{"compound": "HfTiAgCu", "space_group": "P4mm", "method": "DFT-LDA", "enthalpy of formation [eV per atom]": -0.12}
{"compound": "ScAgTe2", "space_group": "P-42_1m, tetragonal", "method": "GGA-PBEsol", "enthalpy of formation [eV per atom]": -0.78}
{"compound": "SrCdOSe", "space_group": "P63mc", "method": "PBEsol+D3", "enthalpy of formation [eV per atom]": -1.77}
{"compound": "ZnSe", "space_group": "I4/m, tetragonal", "method": "r²SCAN+D3(BJ)-ATM", "remark": "doubtful: it includes the strain energy of another functional's geometry", "enthalpy of formation [eV per atom]": -0.68, "measured": "ZnSe (F-43m): formation enthalpy -38 kcal/mol (298 K)"}
{"compound": "ZrMoIr6", "space_group": "P4/mmm", "method": "r²SCAN", "enthalpy of formation [eV per atom]": -0.58}
{"compound": "Ti3NbAl2Ru6", "space_group": "C2/m, monoclinic", "method": "BLYP", "remark": "doubtful: it includes the strain energy of another functional's geometry", "enthalpy of formation [eV per atom]": -0.72}
{"compound": "HfTi3N2", "space_group": "Imma, orthorhombic", "method": "PET-MAD-S 1.6 (machine-learned potential)", "enthalpy of formation [eV per atom]": -1.43}
{"compound": "PbCd2Se3", "space_group": "Imm2, orthorhombic", "method": "MS1", "enthalpy of formation [eV per atom]": -0.49}
{"compound": "Mg2Cd2Zn2Se3S3", "space_group": "P1, triclinic", "method": "r²SCAN+D3(BJ)", "remark": "doubtful: it includes the strain energy of another functional's geometry", "enthalpy of formation [eV per atom]": -1.09}
{"compound": "Ta2B", "space_group": "R3m", "method": "SCAN", "remark": "doubtful: it includes the strain energy of another functional's geometry", "enthalpy of formation [eV per atom]": -0.25}
{"compound": "Y2AgGa", "space_group": "P4/mmm, tetragonal", "method": "r²SCAN", "enthalpy of formation [eV per atom]": -0.52}
{"compound": "Ca2Co3Cu", "space_group": "R-3m, rhombohedral", "method": "GGA-PBEsol", "enthalpy of formation [eV per atom]": 0.08}
{"compound": "Cd3Ga2", "space_group": "P-3m1, trigonal", "method": "DFT-LDA", "enthalpy of formation [eV per atom]": 0.14}
{"compound": "NbRuCu", "space_group": "P6_3/mmc, hexagonal", "method": "HSE", "enthalpy of formation [eV per atom]": 0.00}
{"compound": "Na2RbRhCl6", "space_group": "R3, rhombohedral", "method": "optB88-vdW", "remark": "doubtful: it includes the strain energy of another functional's geometry", "enthalpy of formation [eV per atom]": -1.56}
{"compound": "ZnBiI", "space_group": "Cmcm, orthorhombic", "method": "r²SCAN+D3(BJ)", "enthalpy of formation [eV per atom]": -0.37}
{"compound": "CaPtAs", "space_group": "P-6m2, hexagonal", "method": "r²SCAN", "enthalpy of formation [eV per atom]": -1.14}
{"compound": "Tl3Ga3S3Te2Se", "space_group": "P31m, trigonal", "method": "DFT-LDA", "enthalpy of formation [eV per atom]": -0.28}
{"compound": "Mo2N", "space_group": "P6_3/mmc, hexagonal", "method": "SevenNet-0 (machine-learned potential)", "enthalpy of formation [eV per atom]": -0.31, "measured": "Mo2N (phase not stated): formation enthalpy -19.5 kcal/mol (298 K)"}
{"compound": "La2YTl3S3TeSe2", "space_group": "P1", "method": "r²SCAN", "enthalpy of formation [eV per atom]": -1.64}
{"compound": "Ga5N4P", "space_group": "Imm2, orthorhombic", "method": "r²SCAN", "enthalpy of formation [eV per atom]": -0.48}
{"compound": "AgCoP", "space_group": "F-43m, cubic", "method": "MACE-MPA-0 (machine-learned potential)", "enthalpy of formation [eV per atom]": 0.17}
{"compound": "Mg6RhIn2", "space_group": "P-62m, hexagonal", "method": "MS1", "enthalpy of formation [eV per atom]": -0.26}
{"compound": "TiPt3S6Te2", "space_group": "P3m1, trigonal", "method": "rVV10", "enthalpy of formation [eV per atom]": -0.26}
{"compound": "Ca2HgF6", "space_group": "Immm", "method": "SevenNet-0 (machine-learned potential)", "enthalpy of formation [eV per atom]": -3.06}
{"compound": "Mo3RuCN3", "space_group": "Pm, monoclinic", "method": "SevenNet-0 (machine-learned potential)", "enthalpy of formation [eV per atom]": -0.13}
{"compound": "LaRuNAs", "space_group": "P4/nmm, tetragonal", "method": "GGA-PBEsol", "enthalpy of formation [eV per atom]": -0.89}
{"compound": "BaFeTeO6", "space_group": "P312, trigonal", "method": "r²SCAN", "enthalpy of formation [eV per atom]": -1.78}
{"compound": "La2CuSiAl6", "space_group": "P4mm", "method": "LAK", "enthalpy of formation [eV per atom]": -0.45}
{"compound": "ScZrV2As2", "space_group": "I4mm, tetragonal", "method": "r²SCAN", "enthalpy of formation [eV per atom]": -1.01}
{"compound": "ZnSiN2", "space_group": "R3m, rhombohedral", "method": "MS2", "remark": "doubtful: it includes the strain energy of another functional's geometry", "enthalpy of formation [eV per atom]": -0.43}
{"compound": "BiSbSSe2", "space_group": "P3m1, trigonal", "method": "r²SCAN+rVV10", "enthalpy of formation [eV per atom]": -0.38}